Simulation summary

Task: estimate the DFT-HSE06 result for Fe on Ga's site next to Ge on Ga's site in β-Ga2O3 in C2/m (charge +1, spin 5/2, on the Ga site with 4 O at a mean 1.84 Å and the Ga site with 6 O at a mean 2.00 Å, about C1 symmetry, nucleus: O with 2 Ga at 1.84 Å and 1 Fe at 1.96 Å, 1.96 Å from the atom with the most spin).
Answer: site-projected net spin of p character (PAW sphere) 0.083 electrons

Q: What does DFT-HSE06 give for the silicon–oxygen complex (Si$_{\mathrm{Zr}}$–O$_{\mathrm{i}}$) in m-zirconium oxide (charge +1, spin 1/2, about C1 symmetry, nucleus: O with 1 O at 1.32 Å and 2 Zr at 2.24 to 2.55 Å, 1.32 Å from the atom with the most spin)?
A: The site-projected net spin of p character (PAW sphere) is 0.289 electrons.

Task: estimate the DFT-HSE06 result for substitutional palladium on the aluminum site in corundum (aluminium oxide) (charge -2, spin 1/2, about C1 symmetry, nucleus: O with 3 Al at 1.78 to 1.89 Å and 1 Pd at 2.07 Å, 2.07 Å from the atom with the most spin).
Answer: site-projected net spin of p character (PAW sphere) 0.050 electrons

Q: What does DFT-HSE06 give for Ge on Y's site next to Ge on Y's site in cubic Y2O3 in Ia-3 (charge +1, spin 1/2, on the Y site with 6 O at a mean 2.28 Å and the Y site with 6 O at a mean 2.28 Å, about C1 symmetry, nucleus: O with 3 Y at 2.17 to 2.23 Å, 2.59 Å from the atom with the most spin) (remark: this charge is never the stable one)?
A: The site-projected net spin of p character (PAW sphere) is 0.047 electrons.

Q: What does DFT-HSE06 give for the yttrium–hydrogen complex (Y$_{\mathrm{Zr}}$–H$_{\mathrm{i}}$) in HfZrO$_4$ (hafnium zirconate) in No. 7 (polar orthorhombic phase, Hf and Zr in alternate (001) planes, charge -1, spin 1/2, about C1 symmetry, nucleus: O with 1 H at 1.01 Å, 2 Hf at 2.11 to 2.25 Å and 1 Y at 2.36 Å, 3.32 Å from the atom with the most spin) (remark: this charge is never the stable one)?
A: The site-projected net spin of p character (PAW sphere) is 0.052 electrons.

Q: What does DFT-HSE06 give for the arsenic–hafnium complex (As$_{\mathrm{Si}}$–Hf$_{\mathrm{Si}}$) in α-quartz silicon(IV) oxide (charge 0, spin 1/2, about C1 symmetry, nucleus: O with 1 Si at 1.63 Å, 1 As at 1.86 Å and 1 Hf at 2.84 Å, 1.86 Å from the atom with the most spin) (remark: this charge is never the stable one)?
A: The site-projected net spin of p character (PAW sphere) is 0.190 electrons.

Task: estimate the DFT-HSE06 result for substitutional yttrium on the hafnium site in o-hafnium dioxide in No. 29 (charge +1, spin 1, about C1 symmetry, nucleus: O with 2 Hf at 2.02 to 2.12 Å and 1 Y at 2.41 Å, 2.33 Å from the atom with the most spin) (remark: a lower, rearranged state exists; the defect's images may have set the spin's place; the electron may be partly the host's own).
Answer: site-projected net spin of p character (PAW sphere) 0.321 electrons

Task: estimate the DFT-HSE06 result for the boron–nitrogen complex (B$_{\mathrm{Si}}$–N$_{\mathrm{O}}$) in HfSiO$_4$ (hafnium(IV) silicate) in No. 141 (charge +3, spin 1/2, about C1 symmetry, nucleus: O with 1 Si at 1.63 Å and 2 Hf at 2.10 to 2.39 Å, 2.81 Å from the atom with the most spin).
Answer: site-projected net spin of p character (PAW sphere) 0.010 electrons